Calculated properties

Q: What does r2SCAN+rVV10 give for tetragonal SrRhGe (space group P4/nmm, No. 129)?
A: The mean Bader basin volume (Sr) is 24.9 Å³, the mean Bader basin volume (Rh) is 19.2 Å³ and the mean Bader basin volume (Ge) is 29.6 Å³.

Task: estimate the r²SCAN result for Gd2YTaO7 (space group Cmcm).
Answer: mean spins with what they induce (Gd) 7 μB

Task: estimate the r²SCAN result for monoclinic Y6Ge2PS3 (space group C2/m, No. 12).
Answer: shear modulus 56.2 GPa, Young's modulus 137 GPa, Poisson ratio 0.22, density 4.82 g/cm³, hydrostatic bulk modulus 81.3 GPa and universal anisotropy index 0.39

Q: What does r2SCAN+SOC give for Ca2Al3O5(OH)3 (space group Cmce)?
A: The valence spin splitting is 0.00 meV, the valence spin splitting coefficient α is 0.00 eV Å, the conduction spin splitting is 0.00 meV and the conduction spin splitting coefficient α is 0.00 eV Å.